{"formula": "SrBiAsO₆", "sg": "P312", "case": "biaxially strained by +2.4% in the (0001) plane, cell otherwise fixed", "xc": "PBEsol", "energy relative to the unstrained cell [meV/atom]": 15.31, "mean in-plane stress, positive in tension [GPa]": 6.845}
{"formula": "MgCdGe2As4", "sg": "I-4", "case": "+2% uniaxial strain along [100]", "xc": "r2SCAN", "energy relative to the unstrained cell [meV/atom]": 1.840, "uniaxial stress, positive in tension [GPa]": 1.206}
{"formula": "ScNiAs", "sg": "F-43m", "case": "-1.5% (001) biaxial strain", "xc": "PET-OMat-S (machine-learned potential)", "energy relative to the unstrained cell [meV/atom]": 5.512, "mean in-plane stress, positive in tension [GPa]": -3.650}
{"formula": "K₂AgIrCl₆", "sg": "P-3m1", "case": "-0.5% uniaxial strain parallel to [1-100]", "xc": "r2SCAN", "energy relative to the unstrained cell [meV/atom]": 0.054, "uniaxial stress, positive in tension [GPa]": -0.124}
{"formula": "Mg₂La₂Pd", "sg": "I4/mmm", "case": "biaxially strained by +3% in the (001) plane, cell otherwise fixed", "xc": "PET-MAD-S 1.6 (machine-learned potential)", "energy relative to the unstrained cell [meV/atom]": 13.03, "mean in-plane stress, positive in tension [GPa]": 2.479}
{"formula": "TiPd₇", "sg": "Fm-3m", "case": "+1.5% (001) biaxial strain", "xc": "EAM (force field)", "energy relative to the unstrained cell [meV/atom]": 2.034, "mean in-plane stress, positive in tension [GPa]": 1.335}
{"formula": "cinnabar (HgS)", "sg": "P3221", "case": "-1.6% biaxial strain in the (11-20) plane", "xc": "PET-MAD-S 1.6+D3(BJ) (machine-learned potential)", "energy relative to the unstrained cell [meV/atom]": 2.235, "mean in-plane stress, positive in tension [GPa]": -0.974}
{"formula": "SnGe₆C", "sg": "P3m1", "case": "under uniaxial strain of +2.25% in the [0001] direction, other dimensions fixed", "xc": "MACE-MPA-0 (machine-learned potential)", "energy relative to the unstrained cell [meV/atom]": 3.757, "uniaxial stress, positive in tension [GPa]": 2.385}
{"formula": "B20 RuGe", "sg": "P2₁3", "case": "under uniaxial strain of +2% in the [111] direction, other dimensions fixed", "xc": "PET-OMat-S (machine-learned potential)", "energy relative to the unstrained cell [meV/atom]": 5.216, "uniaxial stress, positive in tension [GPa]": 5.534}
{"formula": "Cu₂ZnSiSSe₃", "sg": "Cm", "case": "+1.6% (001) biaxial strain", "xc": "LDA", "energy relative to the unstrained cell [meV/atom]": 2.904, "mean in-plane stress, positive in tension [GPa]": 1.472}
{"formula": "ordered CdSe₀.₂₅Te₀.₇₅", "sg": "Pm", "case": "-1.5% (001) biaxial strain", "xc": "r2SCAN", "energy relative to the unstrained cell [meV/atom]": 2.971, "mean in-plane stress, positive in tension [GPa]": -0.944}
{"formula": "ordered Sc₀.₅Ga₀.₅N", "sg": "P3m1", "case": "-3% uniaxial strain parallel to [1-100]", "xc": "LDA", "energy relative to the unstrained cell [meV/atom]": 6.463, "uniaxial stress, positive in tension [GPa]": -5.428}
{"formula": "scheelite-type BaMoO4", "sg": "I41/a", "case": "+1.5% biaxial strain in the (001) plane, other dimensions held", "xc": "vdW-DF", "energy relative to the unstrained cell [meV/atom]": 3.044, "mean in-plane stress, positive in tension [GPa]": 1.743}
{"formula": "L21 TaFe₂Al", "case": "+0.8% (110) biaxial strain", "xc": "EAM (force field)", "energy relative to the unstrained cell [meV/atom]": 1.114, "mean in-plane stress, positive in tension [GPa]": 1.600}
{"formula": "V₂B₃", "sg": "Cmcm", "case": "-2% (001) biaxial strain", "xc": "MACE-MPA-0 (machine-learned potential)", "energy relative to the unstrained cell [meV/atom]": 16.59, "mean in-plane stress, positive in tension [GPa]": -16.50}
{"formula": "AlB4N5", "sg": "I-4", "case": "+4.5% biaxial strain in the (001) plane, other dimensions held", "xc": "PBEsol", "energy relative to the unstrained cell [meV/atom]": 60.19, "mean in-plane stress, positive in tension [GPa]": 29.72}